Q: What does LAK ΔSCF on r²SCAN geometries give for a Ga atom (with a share of the trapped electrons; neighbours O at 1.83, 1.89 and 1.91 Å; nearest metal In at 2.66 Å; 1.68 Å from the defect) at an O vacancy (charge 0; the missing O was bonded to 1 In, 1 Ga and 1 Zn; nearest metals In at 1.6 Å, Ga at 1.7 Å, Zn at 2.2 Å, Zn at 3.0 Å and Ga at 3.6 Å) in amorphous InGaZnO<sub>4</sub> (a-InGaZnO<sub>4</sub>) (remark: not checked against measurements; a learned potential made the glass)?
A: The Ga 2p binding energy relative to the average for gallium in the defect-free film is 0.02 eV.